Calculations on CsFeInF6 (Imma) with PBE+U yield a volume of 18.6 Å³/atom.